1. Hf2Br5Cl in Amm2: r2SCAN+D3(BJ) shear modulus (Hill average) 9.16 GPa, Young's modulus (Hill average) 22.66 GPa, Poisson's ratio (Hill average) 0.237
2. CrB-type yttrium monosilicide: WC density of states within about 0.2 eV of the Fermi level 0.546 states/eV per atom, mean Fermi velocity 4.236 10⁵ m/s
3. tetragonal ScCu2O4 in I41/a: DFT (PBEsol) density of states within about 0.4 eV of the Fermi level 0.413 states/eV per atom, spin polarisation near the Fermi level 27.67 %, shear modulus (Hill average) 58.62 GPa, Young's modulus (Hill average) 159.1 GPa, elastic constant C11 268.0 GPa, elastic constant C12 135.1 GPa
4. monoclinic Ti2Mo in C2/m: hybrid DFT (HSE06) density of states within about 0.2 eV of the Fermi level 0.755 states/eV per atom